Computed values

## Al3Ca2 (space group Fdd2), (100) surface plane, d_slab = 12.7 Å
LDA results
electron work function: 3.28 eV